wurtzite GaN, tin–scandium defect pair (Sn(Ga)–Sc(Ga)), charge +1, atom: Sn with 4 N at 2.03 to 2.05 Å, part of the defect
functional: r²SCAN ΔSCF
remark: such values missed their lab check, which had only other elements
Sn 3d binding energy minus that of tin substituting for gallium in charge state +1: -0.04 eV
initial-state term of ΔEB(Sn 3d) (reference: Sn on the Ga site, defect charge +1): -0.03 eV
core-hole screening contribution to the Sn 3d binding-energy shift with respect to substitutional Sn_Ga with charge +1: -0.01 eV

monoclinic HfO2 [P21/c], N on O's site next to Sn on Hf's site, charge +1, on the O site with 3 Hf at 2.04 to 2.14 Å, atom: Sn with 6 O at 2.05 to 2.53 Å and 1 N at 2.11 Å, part of the defect
functional: HSE06 ΔSCF on r²SCAN geometries
remark: such values missed their lab check, which had only other elements
Sn 3d binding energy minus that of tin substituting for hafnium in charge state 0: -0.11 eV